Calculated properties

TaFeN4 in P21212, on the lattice of FeRuN4 | r2SCAN meta-GGA | mean distance to the nearest neighbour 1.569 Å | mean distance from the Ta site to its 6 nearest neighbours 2.061 Å
orthorhombic CH2ClI in Pna2_1, (001) plane strained biaxially by +1%, remaining dimensions unchanged | r²SCAN+D3(BJ) | mean distance to the nearest neighbour 1.435 Å | shortest distance from Cl to its first shell of neighbours 1.768 Å | longest distance from Cl to its first shell of neighbours 1.770 Å
Sc6WO12 in R-3, +2.4% biaxial strain in the (0001) plane, other dimensions held | HSE06 hybrid DFT | mean distance to the nearest neighbour 2.024 Å | shortest distance from O to its first shell of neighbours 1.930 Å | longest distance from O to its first shell of neighbours 2.271 Å
rhombohedral ordered Na0.8Li0.2I in R-3m, (11-20) plane strained biaxially by +2%, remaining dimensions unchanged | HSE06 hybrid DFT | mean distance to the nearest neighbour 3.211 Å | shortest distance from Na to its first shell of neighbours 3.258 Å | longest distance from Na to its first shell of neighbours 3.287 Å
tetragonal LaTa2Ge2 in I4/mmm, (100) plane strained biaxially by +1.5%, remaining dimensions unchanged | r2SCAN meta-GGA | mean distance to the nearest neighbour 2.809 Å | shortest distance from La to its first shell of neighbours 3.230 Å | longest distance from La to its first shell of neighbours 3.230 Å
triclinic HfTiV2Se2Te6 in P1, lattice fixed to that of HfTiZr2Se2Te6 | r²SCAN+D3(BJ) | mean distance to the nearest neighbour 2.670 Å | mean distance from the V site to its 6 nearest neighbours 2.723 Å
rhombohedral Ir3Mg4 in R-3m, lattice fixed to that of Ir3In4 | DFT (PBEsol) | mean distance to the nearest neighbour 2.716 Å | mean distance from the Mg site to its first shell of neighbours 2.974 Å
Ag4Al3GaTe8 in Cm, -4.5% uniaxial strain along [001], other dimensions held | r2SCAN meta-GGA | mean distance to the nearest neighbour 2.584 Å | shortest distance from Ag to its first shell of neighbours 2.696 Å | longest distance from Ag to its first shell of neighbours 2.775 Å
tetragonal Sc4AlInSi4 in P4/m, +2.25% shear deformation between [110] and [001] | r2SCAN meta-GGA | mean distance to the nearest neighbour 2.570 Å | shortest distance from Al to its first shell of neighbours 2.578 Å | longest distance from Al to its first shell of neighbours 2.578 Å
cubic NbRu2Zn in Fm-3m, lattice fixed to that of WRu2Zn | r2SCAN meta-GGA | mean distance to the nearest neighbour 2.632 Å | mean distance from the Nb site to its 8 nearest neighbours 2.632 Å
SC16 GaAs, [111] axis strained by -4.5%, remaining dimensions unchanged | r2SCAN meta-GGA | mean distance to the nearest neighbour 2.399 Å | shortest distance from As to its first shell of neighbours 2.386 Å | longest distance from As to its first shell of neighbours 2.486 Å
orthorhombic La2CuN3 in Immm, (100) plane strained biaxially by +2.4%, remaining dimensions unchanged | r2SCAN meta-GGA | mean distance to the nearest neighbour 2.192 Å | shortest distance from Cu to its first shell of neighbours 2.009 Å | longest distance from Cu to its first shell of neighbours 2.012 Å
monoclinic ScIn4 in P2_1/m, lattice fixed to that of YIn4 | DFT (PBEsol) | mean distance to the nearest neighbour 3.168 Å | mean distance from the Sc site to its 12 nearest neighbours 3.238 Å
orthorhombic NbPt in Pmma, +1.5% shear deformation between [001] and [100] | r2SCAN meta-GGA | mean distance to the nearest neighbour 2.789 Å | shortest distance from Pt to its first shell of neighbours 2.789 Å | longest distance from Pt to its first shell of neighbours 2.917 Å
Pd8TeS in P-4, +1.5% shear strain between [110] and [001] | r2SCAN meta-GGA | mean distance to the nearest neighbour 2.428 Å | shortest distance from Pd to its first shell of neighbours 2.389 Å | longest distance from Pd to its first shell of neighbours 2.571 Å
orthorhombic Ag5Pd3Al in Imm2, (010) plane strained biaxially by +2.4%, remaining dimensions unchanged | r2SCAN meta-GGA | mean distance to the nearest neighbour 2.764 Å | shortest distance from Al to its first shell of neighbours 2.679 Å | longest distance from Al to its first shell of neighbours 2.972 Å